Simulation summary

Mg3Cu4Al2 (#12) by r2SCAN meta-GGA -> Cu 3d projected DOS at the Fermi level (states/eV per Cu atom) 0.059, Al 3p projected DOS at the Fermi level (states/eV per Al atom) 0.42
scandium bismuthide (#194) by r2SCAN+rVV10 -> Sc 3d projected DOS at the Fermi level (states/eV per Sc atom) 0.32, Bi 6s projected DOS at the Fermi level (states/eV per Bi atom) 0.001, Bi 6p projected DOS at the Fermi level (states/eV per Bi atom) 0.063